{"formula": "bare Mo(110)", "case": "surface Mo atom (bonded to 10 Mo, and to 2 C and Ni of the adsorbate; 0.1 Å above the adsorbate-free surface's top heavy atom; one of 2 alike) beside reacted NiCp2 (split into C10H9Ni (on Mo) and H (on Mo)), coverage 0.89 per nm²", "xc": "PBEsol ΔSCF on r2SCAN+rVV10 geometries", "remark": "its lab check passed, but had no case like this; other products may be lower", "core-level Mo 3d5/2 binding energy (from the Fermi level, calibrated to one measured line) [eV]": 227.71, "core-level Mo 3d5/2 binding-energy shift (relative to the substrate's own line) [eV]": -0.19}
{"formula": "amorphous Al2O3 between Mo(110) electrodes with 6.2 more O per nm²", "case": "Mo atom (bonded to 1 O at 2.06 Å and 9 Mo at 2.59 to 3.24 Å; 4.3 Å from the defect's centre; in the electrode's outer plane) at N on O's site (1.0 Å outside the electrode's outer plane) in a stack", "xc": "r2SCAN ΔSCF", "remark": "atoms' shifts narrowly missed their lab check; one small model of the interface; the stack has a lower, rebuilt form; includes a wider rearrangement of the stack; atoms move off their sites", "core-level Mo 3d5/2 binding energy (from the Fermi level, calibrated to one measured line) [eV]": 227.99, "core-level Mo 3d binding-energy shift (relative to the mean line inside the electrode without the defect) [eV]": -0.08}